First-principles data

(11-20)-oriented C40 tantalum disilicide surface (space group P6_422) by DFT-r2SCAN → surface energy per unit area 2.28 J/m2
orthorhombic BaZn2O3 (space group Immm) by r2SCAN+rVV10 → calculated density 6.65 g/cm^3, E_hull (compound itself excluded from the hull) 3 meV/atom, atomisation energy per atom 4.43 eV per atom
monoclinic TaCo2B2 (space group C2/m) by DFT-r2SCAN → maximum magnetic moment on an individual atom 1.15 μB, saturation magnetisation μ_0M_s 0.00 T, Fermi-level spin polarization magnitude 0.00 %, lowest energy among non-FM spin configurations, referenced to FM -23 meV per magnetic atom
(011)-oriented perovskite calcium manganate surface (space group Pnma) by DFT-r2SCAN → surface energy per unit area 1.49 J/m2
(100)-oriented cubic Zr6Cu7Zn16 surface (space group Fm-3m) by DFT-r2SCAN → workfunction 3.95 eV
rhombohedral CaAl2As2 (space group R-3m) by r2SCANh → net magnetization 0.00 μ_B/atom
monoclinic AlCrO3 (space group P2_1/m) by DFT-r2SCAN → net magnetization 0.00 μ_B/atom
tetragonal Mg2WPd9 (space group P4/mmm) by DFT-r2SCAN → calculated density 10.91 g/cm^3, E_hull (compound itself excluded from the hull) 14 meV/atom, atomisation energy per atom 4.37 eV per atom, density of states at the Fermi energy 0.50 per eV per atom
SrCa3Ti4O12 (space group Pm) by DFT-r2SCAN → atomic volume 11.4 Å³/atom
hexagonal Zn2Ti3O8 (space group P6_3mc), Ga at the Ti position (Ga_Ti) by r2SCAN, against HSE06's band edges → donor energy level below the bottom of the conduction band 3.28 eV, E_A − E_V 0.85 eV, energy separation between the deepest defect level and the nearest band edge 0.85 eV
Li23TlNb8O32 (space group Cm) by DFT-HSE06 → computed band gap E_g 3.53 eV
InGeSe (space group R-3m) by DFT-HSE06 → net magnetization 0.00 μ_B/atom
hexagonal AlZr4N3 (space group P6_3/mmc) by DFT-r2SCAN → degree of elongation of the equilibrium particle shape 1.25, flatness of the Wulff construction 1, surface area fraction of the dominant form on the equilibrium crystal shape 50 %, weighted surface energy of the Wulff shape 1.94 J/m2, nanoparticle formation energy (size 5 nm) -1.363 eV per atom, Wadell sphericity of the Wulff polyhedron 0.93
rhombohedral Mg4GeSi (space group R-3m) by DFT-r2SCAN → formation enthalpy -0.28 eV per atom
orthorhombic CuGaTeSe (space group I2_12_12_1) by r2SCAN+rVV10 → rigidity modulus 29 GPa, Young's modulus 77 GPa
rhombohedral MgFe2PdO6 (space group R3) by r2SCAN+U → rigidity modulus 90 GPa, Young's modulus 234 GPa